DFT results

B1-SrO/B1-BaO (110) superlattice, 2 and 2 cation planes in turn, stress-free, space group Pmmn, pseudocubic axes a ≤ b
functional: PBEsol on r2SCAN+rVV10 geometries
remark: not checked against measurements
mean Born effective charge of O along a: -2.60 e
mean Born effective charge of O along b: -2.60 e
mean Born effective charge of O along c: -2.64 e